Formula; Space group; Case; Method; Remark; Result
orthorhombic YWN2 (yttrium tungsten nitride); Pnma, orthorhombic; (0 0 1) facet, 10.4 Å film; MACE-MPA-0 (machine-learned potential); -; surface energy 1.83 J/m2
hexagonal Pt3Ti3Ge2Si; P-62m, hexagonal; -; PET-OMat-S (machine-learned potential); -; "elastic constant C44 78.12 GPa; highest zone-centre vibration of the computed cell 351.4 cm⁻¹; Poisson's ratio (Hill average) 0.352; longitudinal speed of sound in a polycrystal 4.806 km/s; transverse speed of sound in a polycrystal 2.298 km/s; elastic Debye temperature 308.1 K"
fluorite-type Ga2Au; -; (1 1 1) facet, 14.0 Å film; r2SCAN meta-GGA; -; surface energy 0.75 J/m2
VAlO3; P21/m; (100) surface, 9.8 Å film; r2SCAN meta-GGA; not the ground state; ionization potential 4.95 eV
trigonal trigermanium tetranitride (Ge3N4); P31c, trigonal; Re_Ge (site 2 of 2), 1 in 12; HSE06 hybrid DFT; doubtful: two programs disagree under PBEsol; mean distance from the doped site to its 4 nearest neighbours 1.929 Å
tetragonal Mg4Ag5Bi intermetallic; P4/mmm, tetragonal; -; PET-OMat-S (machine-learned potential); -; "elastic constant C44 31.46 GPa; Poisson's ratio (Hill average) 0.370; longitudinal speed of sound in a polycrystal 3.394 km/s; transverse speed of sound in a polycrystal 1.541 km/s; elastic Debye temperature 191.0 K"
Hf4ZrS5Se5; Cm; sheet, 2 layers; MACE-MPA-0+D3(BJ) (machine-learned potential); -; cleavage energy 0.44 J/m2
orthorhombic Sc6NiZn5 intermetallic; Cmmm, orthorhombic; (0 1 0) facet, 13.9 Å film; HISS; -; work function 3.89 eV